Calculated properties

amorphous In-Ga-Zn oxide (In:Ga:Zn = 3:1:1), In atom (bonded to 6 O at 2.10 to 2.34 Å), defect-free, quenched sample 6 by LAK on r2SCAN geometries (remark: such values missed their lab check, which had only other elements; a learned potential made the glass) -> indium-115 quadrupolar coupling C_Q 173 MHz
silylation channel of the gas-phase MoO2I2 + SiHCl3 reaction leading to MoO2(SiCl3)I + HI by transition-state theory with Eckart tunneling on ωB97M-V//ωB97X-D3(BJ) (remark: not checked against measurements) -> log10 per-collision reaction probability (HPL, 100 °C) -28.5, log10 per-collision reaction probability (HPL, 200 °C) -23.6, log10 per-collision reaction probability (HPL, 300 °C) -20.4, log10 per-collision reaction probability (HPL, 400 °C) -18.1